Simulation summary

* ScHfPt6 (P4/mmm): r²SCAN+rVV10 calculated bandgap 0.00 eV
* orthorhombic LaIr₂SnSb (Cmme, orthorhombic): r2SCAN lattice parameter a 6.267 Å, unit-cell edge length b 6.272 Å, length of lattice vector c 11.04 Å
* orthorhombic MnFe₃Co (Imm2, orthorhombic), (110) surface plane, t_film = 6.0 Å: r2SCAN (remark: doubtful: it includes the strain energy of another functional's geometry) γ_surf 2.07 J m⁻²
* cubic Cu₃Ge (copper germanide) (Pm3̄m, cubic): LDA N(E) within ~0.2 eV of EF 0.316 states/eV per atom, mean Fermi velocity ⟨vF⟩ 9.876 10⁵ m/s
* trigonal MgZn₂Se₂Te (P3m1, trigonal), Te_Se⁰ (site 3 of 4), 48-atom simulation cell: r2SCAN mean radial displacement of the defect's first coordination shell (positive outward) 0.140 Å, greatest distance moved by any host atom 0.143 Å
* Mg8SiSn3 (Pm-3m), (111) surface, 3.8 Å film: HSE06 calculated bandgap 0.82 eV
* tetragonal Sc₂GaAlN₄ (I4̄, tetragonal): HSE06 calculated max. energy gap near EF 3.979 eV, calculated E_LUMO − E_HOMO 3.979 eV
* tetragonal Mg₂STe (I4̄2d, tetragonal), (110) surface plane, t_film = 6.4 Å: MS1 electron affinity (EA) 2.73 eV
* orthorhombic CuAlSTe (I2₁2₁2₁, orthorhombic), Si_Al, 1/8 substitution: MACE-MPA-0 (machine-learned potential) energy of substitution 1.71 eV
* HfTi5N5 (C2/m), Zr substituting for Ti (site 1 of 3), 10% Zr: HSE06 N(E) within ~0.4 eV of EF 0.358 states/eV per atom
* hexagonal ScAgGe (P6̄m2, hexagonal): HSE06 N(E) within ~0.4 eV of EF 0.222 states/eV per atom
* orthorhombic Mn₈FeCoPt₆ (Fmmm, orthorhombic): PBEsol+DMFT (remark: not the ground state) calculated bandgap 0.00 eV
* rhombohedral Zn₄RuO₆ (R3̄c, rhombohedral): r2SCAN (remark: doubtful) N(E) within ~0.4 eV of EF 0.210 states/eV per atom
* CoNiCu (P4/nmm), (100) surface, 4.9 Å film: EAM (force field) γ_surf 2.00 J m⁻²
* orthorhombic Co₂CuAl₂ (Fmmm, orthorhombic): BEEF-vdW total magnetic moment per atom 0.46 μB/atom
* Ta₄SnC₂P, (11-20) film, roughly 8 angstroms thick, using the ordered phase's crystallographic axes: PBEsol calculated bandgap 0.00 eV
* Ag₄SnSe₅, (001) film, ~8 Å thick, outermost Sn replaced by Zr: SOGGA calculated bandgap 0.00 eV
* hexagonal Ta₃Te₄ (P6₃/m, hexagonal): HSE06 N(E) within ~0.4 eV of EF 0.283 states/eV per atom
* FePt2 (I41/amd), (001) surface, 17.2 Å film: PET-OMat-S (machine-learned potential) γ_surf 2.27 J m⁻²
* tetragonal CsRbSe (P4/nmm, tetragonal): SevenNet-0 (machine-learned potential) V/N 48.1 Å³ per atom
* orthorhombic TaNbWSi₆ (Fmm2, orthorhombic): PBEsol (remark: without LO-TO splitting) highest Γ-point phonon frequency 385 cm⁻¹
* monoclinic Zr₃TiMoC₅ (Cm, monoclinic), Vac_C⁰ (site 2 of 5), 30-atom simulation cell: PBEsol+DMFT largest long-lived d-shell local moment in the paramagnetic state 0.126 μB, instantaneous d-shell moment (maximum over sites) 1.738 μB
* In2Ga3AsSb4 (Imm2), neutral In-on-Sb antisite (site 3 of 4), 30-atom cell: HSE06 calculated E_LUMO − E_HOMO 0.000 eV
* CaZnPH (R-3m), neutral H vacancy, 32-atom cell: r2SCAN mean radial displacement of the defect's first coordination shell (positive outward) -0.053 Å, greatest distance moved by any host atom 0.061 Å